[r2SCAN] Ca2PdPt3Zn4 [P-4m2, #115]: Bader partial charge averaged over Ca sites = 1.47 e, Bader partial charge averaged over Pd sites = -0.51 e, Bader partial charge averaged over Pt sites = -1.24 e, Bader partial charge averaged over Zn sites = 0.32 e
[r2SCAN] RuRhZnSi [F-43m, #216]: Bader partial charge averaged over Ru sites = -0.57 e, Bader partial charge averaged over Rh sites = -0.68 e, Bader partial charge averaged over Zn sites = 0.55 e, Bader partial charge averaged over Si sites = 0.70 e
[r2SCAN] Mg3Ni6Si2 [Im-3m, #229]: Bader partial charge averaged over Mg sites = 1.54 e, Bader partial charge averaged over Ni sites = -0.75 e, Bader partial charge averaged over Si sites = -0.06 e
[r²SCAN+rVV10] KYCuS3 [P2_1/m, #11]: Bader partial charge averaged over K sites = 0.83 e, Bader partial charge averaged over Y sites = 2.01 e, Bader partial charge averaged over Cu sites = 0.59 e, Bader partial charge averaged over S sites = -1.14 e
[r2SCAN] BaAg2AuIn [Imm2]: Bader partial charge averaged over Ba sites = 1.32 e, Bader partial charge averaged over Ag sites = -0.33 e, Bader partial charge averaged over Au sites = -0.94 e, Bader partial charge averaged over In sites = 0.27 e
[r2SCAN] Ta3Mn8Si [P3m1]: Bader partial charge averaged over Ta sites = 0.77 e, Bader partial charge averaged over Mn sites = -0.22 e, Bader partial charge averaged over Si sites = -0.52 e
[r2SCAN] Ce(BH4)3 [Fm-3c, #226]: Bader partial charge averaged over Ce sites = 2.07 e, Bader partial charge averaged over B sites = 1.80 e, Bader partial charge averaged over H sites = -0.62 e
[r2SCAN] Ba2PdAgAl6 [R-3m, #166]: Bader partial charge averaged over Ba sites = 1.19 e, Bader partial charge averaged over Pd sites = -3.62 e, Bader partial charge averaged over Ag sites = -1.57 e, Bader partial charge averaged over Al sites = 0.47 e
[r2SCAN] BaMg5Cu2 [Immm, #71]: Bader partial charge averaged over Ba sites = 1.13 e, Bader partial charge averaged over Mg sites = 1.04 e, Bader partial charge averaged over Cu sites = -3.15 e
[r2SCAN] Y4Ir7Ga6 [Im-3m]: Bader partial charge averaged over Y sites = 1.78 e, Bader partial charge averaged over Ir sites = -1.15 e, Bader partial charge averaged over Ga sites = 0.16 e
[r2SCAN] Sr2LaAu [Amm2, #38]: Bader partial charge averaged over Sr sites = 0.67 e, Bader partial charge averaged over La sites = 0.65 e, Bader partial charge averaged over Au sites = -1.99 e
[r²SCAN+rVV10] ZrV2Te6 [C2/m, #12]: Bader partial charge averaged over Zr sites = 1.67 e, Bader partial charge averaged over V sites = 1.14 e, Bader partial charge averaged over Te sites = -0.66 e
[r2SCAN] Ho4Si2O7S3 [I41/amd]: Bader partial charge averaged over Ho sites = 2.15 e, Bader partial charge averaged over Si sites = 3.32 e, Bader partial charge averaged over O sites = -1.61 e, Bader partial charge averaged over S sites = -1.33 e
[r²SCAN+rVV10] C18H14ClF3O2 [P21]: Bader partial charge averaged over C sites = 0.21 e, Bader partial charge averaged over H sites = 0.06 e, Bader partial charge averaged over O sites = -1.13 e, Bader partial charge averaged over Cl sites = -0.24 e, Bader partial charge averaged over F sites = -0.68 e
[r2SCAN] BaP3NO11 [P2_1/c, #14]: Bader partial charge averaged over Ba sites = 1.74 e, Bader partial charge averaged over P sites = 3.85 e, Bader partial charge averaged over N sites = 0.93 e, Bader partial charge averaged over O sites = -1.29 e
[r2SCAN] La2HfIn9 [P4/mmm]: Bader partial charge averaged over La sites = 1.22 e, Bader partial charge averaged over Hf sites = 1.08 e, Bader partial charge averaged over In sites = -0.39 e
[r2SCAN] Nb12Ga3Sn [Pmmm, #47]: Bader partial charge averaged over Nb sites = 0.30 e, Bader partial charge averaged over Ga sites = -0.87 e, Bader partial charge averaged over Sn sites = -1.02 e
[r2SCAN] YFe4Zn [F-43m, #216]: Bader partial charge averaged over Y sites = 1.52 e, Bader partial charge averaged over Fe sites = -0.34 e, Bader partial charge averaged over Zn sites = -0.16 e
[r²SCAN+rVV10] Ba4SrS5 [Immm]: Bader partial charge averaged over Ba sites = 1.46 e, Bader partial charge averaged over Sr sites = 1.54 e, Bader partial charge averaged over S sites = -1.47 e
[r2SCAN] BaTiF6 [R-3m]: Bader partial charge averaged over Ba sites = 1.79 e, Bader partial charge averaged over Ti sites = 2.54 e, Bader partial charge averaged over F sites = -0.72 e
[r²SCAN+rVV10] Au3Sn2Bi2 [C2/m]: Bader partial charge averaged over Au sites = -0.73 e, Bader partial charge averaged over Sn sites = 0.67 e, Bader partial charge averaged over Bi sites = 0.43 e
[r²SCAN+rVV10] Fr3ScO3 [C2/m, #12]: Bader partial charge averaged over Fr sites = 0.80 e, Bader partial charge averaged over Sc sites = 1.93 e, Bader partial charge averaged over O sites = -1.44 e
[r2SCAN] La5NiZn4 [P4/mmm, #123]: Bader partial charge averaged over La sites = 1.13 e, Bader partial charge averaged over Ni sites = -1.33 e, Bader partial charge averaged over Zn sites = -1.08 e
[r2SCAN] β-strontium disilicide: Bader partial charge averaged over Sr sites = 1.34 e, Bader partial charge averaged over Si sites = -0.67 e